When grain-boundary B in fcc Cu, S11 (113)[1-10] symmetric tilt boundary (one solute atom per 0.85 nm²) is calculated with r2SCAN (remark: not checked against measurements), the EFS^seg (interstitial site in bulk Cu, solute unmoved by the cleavage, negative = binding) is -0.85 eV.